With HSE06, we obtain for Si_Hf-Oᵢ in ferroelectric orthorhombic hafnium(IV) oxide (remark: the host may rearrange around O_i(+2)) a binding energy (Si_Hf (q = 0) + Oᵢ (q = +2) → (Si_Hf-Oᵢ) (q = +2), positive if bound) of 1.38 eV.